Simulation summary

## B2H6 adsorbed on bare W(110), coverage 0.88 per nm², intact
RPBE results
remark: partly dissociated, with a bond stretched by over 18%; at best metastable, as a reacted form is lower in r2SCAN+rVV10
d_min(H_ads-W_surf): 1.81 angstrom